When OH⁻-mediated Ti–O bond scission in the TiO2 model cluster Ti(OH)3-OTi(OH)3 in water (3 further explicit waters, etchant at 1 mol/L, hydrolysis) is calculated with r²SCAN-D4/SMD//B3LYP-D4 (remark: this method missed its lab check; the metal has fewer neighbors than in many solids, so may react far more easily than its film; the metal may hold too few waters; ωB97M-V's barriers on metals are below measured ones; forms with a further bridge, which can be much lower, were left out), the Gibbs energy barrier at 25 °C (largest rise from the reactants or any minimum reached first) is 36.6 kJ/mol and the log10 of the Eyring rate per bond in s⁻¹ (25 °C, 1 mol/L of etchant) is 6.4.
We ran DFT-HSE06 on Mo interstitial inside the layer of free-standing monolayer 2H-MoTe2 (remark: may be a broken-symmetry spin state; such sites, shapes and spins missed their lab check) and found that its net spin moment (charge 0) is 0.0 μB and its net spin moment (charge -1) is 1 μB.